Calculated properties

Q: What does HSE06 hybrid DFT give for phosphorus replacing silicon next to a carbon vacancy (P_Si–V_C) in 4H-SiC (4H polytype, charge 0, spin 1/2, on the quasi-cubic site of C and the quasi-cubic site of Si, about Cs symmetry, nucleus: P with 3 C at 1.85 to 1.86 Å, part of the defect, 3.13 Å from the atom with the most spin)?
A: The ∫(ρ↑ − ρ↓) dV over the atom's Voronoi cell is 0.029 electrons, the s-orbital spin population in the atom's PAW sphere is -0.001 electrons, the l = 1 component of the spin population in the atom's PAW sphere is -0.002 electrons and the d contribution to the site's PAW-sphere spin magnetisation is 0.006 electrons.

Task: estimate the RPBE//rev-vdW-DF2 result for Cl transfer from ScCp2Cl* to Al(C2H5)2* to form ScCp2* and Al(C2H5)2Cl* on Al/Sc-terminated Al3Sc(111) (remark: this method puts whole depositions too far uphill).
Answer: reaction energy at infinite separation of the adsorbed species 0.54 eV

Q: What does ωB97M-V//ωB97X-D3(BJ) give for the gas-phase dissociative ionization e⁻ + SnCl4(NMe3) → SnCl3(NMe3)⁺ + Cl + 2 e⁻ (remark: not checked against measurements)?
A: The reaction threshold energy from thermochemistry at 0 K is 9.87 eV.

Q: What does HSE06 hybrid DFT give for F on O's site in ZnInGaO4 in R3m (ordered model, (1 Ga + 3 Zn)-coordinated O site, charge +1) (remark: its small supercell probably lowers the symmetry)?
A: The F-Zn bond length (2 nearest Zn atoms) is 2.11 Å, the spring constant along the F–Zn axis for each of the 2 nearest Zn atoms is 1.7 eV/Å², the separation between fluorine and its 3rd closest neighbouring zinc atom is 2.11 Å, the F–Zn stretching force constant for the 3rd nearest Zn atom is 1.5 eV/Å², the distance between F and its nearest Ga neighbour is 2.41 Å and the radial force constant of the shortest F–Ga pair is -1.5 eV/Å².

Task: estimate the vdW-DF2 result for WCl6 on clean Mo(110) (molecular adsorbate, areal density 0.89 nm⁻²) (remark: the same calculation in r2SCAN+rVV10 missed its lab check; at best metastable, as a reacted form is lower in r2SCAN+rVV10).
Answer: binding energy to the surface (negative if bound) -2.94 eV

Q: What does r²SCAN+rVV10//rev-vdW-DF2 give for Ta(CH3)3* → Ta(CH3)2* + CH3* on Al-terminated Al3Ta(110) (remark: the same calculation in rev-vdW-DF2 missed its lab check; the saddle has no imaginary mode on a rigid slab)?
A: The E_TS − E_IS, with the adsorbed reactant as initial state is 0.65 eV.

Task: estimate the rev-vdW-DF2//r²SCAN+rVV10 result for RuCp2 adsorbed on amorphous HfO2 with 6.7 F per nm² (molecular adsorbate, areal density 0.84 nm⁻²) (remark: not checked against measurements; one small patch, and a learned potential made the glass; the surface is metastable, as it has a lower form).
Answer: binding energy to the surface (negative if bound) -0.83 eV

Q: What does r2SCAN meta-GGA give for an In atom (neighbours O at 2.07, 2.16, 2.22, 2.31 and 2.42 Å; H at 1.88 Å; nearest metal Zn at 3.01 Å; 1.88 Å from the defect) at an O vacancy holding two H (charge 0; as two H on metals; the missing O was bonded to 2 In and 2 Zn; nearest metals Zn at 2.0 Å, In at 2.1 Å, In at 2.2 Å, Zn at 2.5 Å and Zn at 3.4 Å) in amorphous indium gallium zinc oxide with an atomic ratio of In:Ga:Zn = 2:1:1 (remark: such values missed their lab check, which had only other elements; a learned potential made the glass)?
A: The quadrupole coupling constant C_Q of ¹¹⁵In is 192 MHz and the η (EFG) is 0.42.

Q: What does CCSD(T)//ωB97X-D3(BJ) give for the WCl4 + Cl⁺ + 2e⁻ channel in the electron ionization of gas-phase WCl5 (remark: not checked against measurements)?
A: The reaction threshold energy from thermochemistry at 0 K is 15.63 eV.

Q: What does RPBE//r²SCAN+rVV10 give for the reaction BuPO3H2 → C4H10O3P* + H* (by C-H scission; BuPO3H2 = butylphosphonic acid) on bare Co(0001) slab (1.47 nm² surface unit cell) (remark: not checked against measurements)?
A: The E(adsorbed products) − E(separated reactants) is 0.96 eV.

Task: estimate the r2SCAN meta-GGA result for one N atom replacing one O atom in amorphous In-Ga-Zn oxide (In:Ga:Zn atomic ratio 2:3:1) (at the oxygen site bound to gallium at 1.84 and 1.87 Å and to indium at 2.07 Å before defect formation) (remark: a learned potential made the glass; not checked against measurements, and a related check on crystals missed; a single hole may be bound too weakly; one site in one model).
Answer: effective electron correlation energy (U) 0.87 eV

Task: estimate the r²SCAN+rVV10 with spin–orbit coupling result for OH group replacing one S atom in a suspended 1T-SnS2 monolayer (remark: a shallow level, mostly set by the cell's size; depends on the cell's size; such values missed their lab check).
Answer: charge-state transition level (1+/0) referenced to the VBM 1.56 eV, charge-state transition level (1+/0) under the CBM 0.40 eV and ε(+1/0) vs. vacuum -5.55 eV

Q: What does HSE06-D3(BJ)//r²SCAN+rVV10 give for the reaction Al(CH3)3(g) → Al(CH3)2* + CH3* (dissociative adsorption; Al(CH3)2 goes to the Ga atom and CH3 to the As atom) at two top atoms that surface each other across a trough (bare Ga and bare As) on clean GaAs(110) (1.35 nm² cell) (remark: not checked against measurements)?
A: The precursor-state adsorption energy before reaction (negative = bound) is -1.42 eV and the reaction energy relative to the separated reactants is -0.19 eV.

Q: What does r²SCAN+rVV10 give for the reaction Ge-H* + AsH3 → Ge-AsH2* + H2 on Si0.5Ge0.5(100)-2×1 surface with one hydrogen atom bonded to each end of every dimer (1.22 nm² surface unit cell) (remark: not checked against measurements; one random arrangement of the alloy)?
A: The E(adsorbed products) − E(separated reactants) is -0.53 eV, the reaction energy from the separated reactants to the separated products is -0.50 eV and the energy of desorption of the volatile product is 0.02 eV.

Task: estimate the r²SCAN ΔSCF result for zirconium replacing germanium (Zr_Ge) in rutile GeO2 (charge 0, atom: O with 2 Ge at 1.86 to 1.87 Å and 1 Zr at 2.04 Å, 2.0 Å from the defect) (remark: such values missed their lab check).
Answer: O 1s binding energy shift with respect to the pristine bulk -0.35 eV, O 1s BE shift due to initial-state effects, relative to the perfect lattice -0.38 eV and final-state contribution to the O 1s core-level shift relative to the perfect crystal 0.03 eV

Task: estimate the RPBE//r²SCAN+rVV10 result for the etch reaction ZrF4(s) + 2 H2(g) → ZrH2F2(g) + 2 HF(g) of crystalline ZrF4 in C2/c (remark: only r2SCAN+rVV10 has a lab check's verdict).
Answer: overall reaction energy per atom removed 4.72 eV

Q: What does transition-state theory on r²SCAN+rVV10 give for the etch step (*Ge)2(*GeH)GeH + NH3(g) → (*Ge)2GeH(NH2) + *GeH2 (NH3 breaking the Ge-Ge dimer bond) on hydrogen-passivated Ge(100)-2×1 surface with one hydrogen atom on each dimer atom (1.28 nm² supercell) (remark: this method missed its lab check on barriers)?
A: The log10 of the forward rate per vacant site (s⁻¹) from the gas at a reactant partial pressure of 1 Torr and 25 °C is -11.6, the log10 of the forward rate per vacant site (s⁻¹) from the gas at a reactant partial pressure of 1 Torr and 250 °C is -5.2, the log10 of the forward rate per vacant site (s⁻¹) from the gas at a reactant partial pressure of 1 Torr and 600 °C is -1.6, the log₁₀ of the surface reaction rate constant k (s⁻¹) from the adsorbed state at 25 °C is -5.9 and the log₁₀ of the surface reaction rate constant k (s⁻¹) from the adsorbed state at 250 °C is 1.7.

Task: estimate the r²SCAN with spin–orbit coupling result for Ga8Rh3Y3 in #71 (r²SCAN geometry, a < b < c setting).
Answer: areal ballistic conductance for transport normal to the (001) plane 0.259 ×10¹⁵ S/m², areal ballistic conductance for transport normal to the (100) plane 0.373 ×10¹⁵ S/m², areal ballistic conductance for transport normal to the (010) plane 0.407 ×10¹⁵ S/m², areal ballistic conductance for transport normal to the (110) plane 0.380 ×10¹⁵ S/m², areal ballistic conductance for transport normal to the (101) plane 0.370 ×10¹⁵ S/m² and areal ballistic conductance for transport normal to the (011) plane 0.368 ×10¹⁵ S/m²

Q: What does ωB97X-D3(BJ) give for gaseous Ru(C4H6)⁻ (doublet, anion of: (butadiene)ruthenium)?
A: The ZPE correction is 2.363 eV.

Q: What does r²SCAN on r²SCAN+rVV10 geometries give for an N atom (bonded to 2 C, and to Cu of the surface) of intact adsorbed pyridine on Cu(111) (clean surface) (θ = 1.14 nm⁻²)?
A: The Bader effective charge of nitrogen in the ground state is -1.31 e, the Bader charge on N in the core-hole state, including the charge of the hole is -1.24 e and the ΔN_Bader of the adsorbate (core-hole state minus ground state, overestimates charge transfer) is 0.88.

Task: estimate the PBEsol ΔSCF on r²SCAN+rVV10 geometries result for a Hf atom (in BCl2H5HfN3; bonded to 3 N, and to 4 N of the surface) of the adsorbed product of the step Hf-N-H* + BCl3 → Hf-N-BCl2* + HCl (earlier: HfCl4 binds at N-H and loses Cl as HCl, then NH3 replaces the grafted group's Cl with NH2, releasing HCl (three times)) on β-Si3N4(0001) with 6.0 NH2 and 6.0 NH per nm² (coverage 0.67 per nm²) (remark: not checked against measurements; the product may have lower forms; less sure for a transition metal in a compound).
Answer: Hf 4f7/2 BE shift from Hf with 4 bonded Cl neighbors in HfCl4 vapor -4.81 eV

Task: estimate the ωB97M-V//ωB97X-D3(BJ) result for the gas-phase dissociation Ge(NHMe)(NEtMe)⁺ → Ge(NEtMe)⁺ + NHMe (remark: not checked against measurements).
Answer: dissociation energy at 0 K 2.02 eV

Task: estimate the a collision-limit estimate on PBE0-D3(BJ) result for the gas-phase reaction TaO(OH)3 → TaO(OH)2 + OH (remark: not checked against measurements).
Answer: upper limit of log10 k∞ (k∞ in s⁻¹) at 200 °C -38.2, upper limit of log10 k∞ (k∞ in s⁻¹) at 300 °C -28.3 and upper limit of log10 k∞ (k∞ in s⁻¹) at 400 °C -21.4

Q: What does CCSD(T)//ωB97X-D3(BJ) give for the reaction Hf(OH)4(g) + e⁻ → Hf(OH)3(g) + OH⁻(g) (remark: not checked against measurements)?
A: The reaction threshold energy from thermochemistry at 0 K is 3.87 eV.

Task: estimate the LAK on r²SCAN geometries result for an O atom (bonded to 2 In and 2 Zn; 2.75 Å from the defect) at interstitial H (charge -1; as a hydroxyl; nearest metals In at 2.6 Å, In at 2.7 Å, In at 2.7 Å, Zn at 2.8 Å and Ga at 2.9 Å) in amorphous indium gallium zinc oxide with an atomic ratio of In:Ga:Zn = 5:1:6 (remark: such values missed their lab check; a learned potential made the glass; metals trap two of the electrons, and in HSE06 such forms are almost never as stable as charge +1; includes a lasting rearrangement of the glass).
Answer: C_Q (e²qQ/h) of ¹⁷O 1.73 MHz

Task: estimate the r²SCAN+rVV10 result for the reaction 1/2 Cl2(g) → Cl(surface) on Ru(0001) surface carrying 5.3 adsorbed chlorine atoms per nm², with no termination before adsorption (surface unit cell of 0.76 nm²) (remark: this method missed its lab check).
Answer: average reaction energy from zero to this coverage -2.86 eV and mean reaction energy between 4.0 nm⁻² and this coverage -2.93 eV

Q: What does ωB97M-V/SMD//B3LYP-D4 with no outer waters give for aqueous-phase [Ni(C2H4NO2)(H2O)4]+ (octahedral, triplet, ligand bound by 1 amine N and 1 carboxyl O; ligand, in any protonation state: glycinate)?
A: The intrinsic atomic orbital (IAO) charge of the Ni atom is 1.37 e, the intrinsic atomic orbital charge on the glycinate ligand is -0.72 e, the mean net charge per inner-sphere water molecule in the intrinsic atomic orbital basis is 0.09 e, the IAO charge on the most positive H is 0.434 e and the spin population at the Ni center is 1.76.

Task: estimate the r²SCAN+rVV10 result for the band of the N-C stretch of CH2 bonded to C and N (mixed with the N-C stretch of CH3 bonded to N; skeletal bend at Hf bonded to three N and Si; 3 modes per cell) at the reacting site after the step Si-H* + Hf(NEtMe)4 → Si-Hf(NEtMe)3* + HNEtMe on Si(111):H with one H on every atop site (1.2 nm² supercell) (remark: the product may have lower forms).
Answer: avg. bond length (stretching bonds) 1.454 Å, interatomic force constant along the bond axis, from the Cartesian Hessian 18.9 eV/Å² and proportion of the band due to the named motion 25 %

Q: What does r²SCAN+rVV10 with PBEsol's Born charges and ε∞ give for anatase TiO2 with 1 Lu for Ti and 1 F for O in 8 formula units (lowest arrangement found, stress-free, space group Cmm2, the ideal anatase cell's axes a ≤ b, single domain at 0 K and fixed strain) (remark: this method missed its lab check; the cell is polar, so this may be a frozen ferroelectric's response)?
A: The dielectric constant along b between fields of ±1 MV/cm is 96.6, the induced polarisation along the b axis at 1 MV/cm is 8.47 μC/cm² and the stored energy density at 1 MV/cm along the b axis is 3.83 J/cm³.

Task: estimate the LAK result for the Ti-for-Hf substitution in a metal-insulator-metal structure (TiN(111) electrodes, orthorhombic Hf0.5Zr0.5O2, 5.6 excess O per nm²) (depth 3.0 Å in the orthorhombic Hf0.5Zr0.5O2 film, measured from the electrode's outer plane at interface 1, site with 7 O nearest neighbors, 6.3×10¹³ cm⁻²) (remark: one site in one model).
Answer: defect-to-electrode electron transfer (Bader charge analysis) -0.43 and Bader effective charge of the Ti atom (negative = electrons gained) 1.82 e

Task: estimate the r²SCAN+rVV10 result for Ta(NMe2)5 adsorbed on a free sheet of graphene (molecular adsorbate, areal density 0.77 nm⁻²).
Answer: net Bader charge of the adsorbate 0.01 e and adsorption-induced work function change -0.34 eV

Task: estimate the r²SCAN-D4/SMD//B3LYP-D4 result for the aqueous reaction H2O + Sc(OH)2(OSc(OH)2(H2O))(H2O) → Sc(OH)3(H2O) + Sc(OH)3(H2O) (1 M in pure H2O, no dissociation, no explicit solvent waters) (remark: checked against only a few measurements).
Answer: reaction free energy at 25 °C 39.0 kJ mol⁻¹